Computed values

Crystal  Symmetry  System  Method  d_min(Pt–P), q = +2 [Å]  d_min(Pt–P), q = +1 [Å]  d_min(Pt–P), q = 0 [Å]
Ga3AlP4  P-43m  Pt in an interstitial position, an ordered alloy  DD-RSH-CAM  2.16  2.24  2.34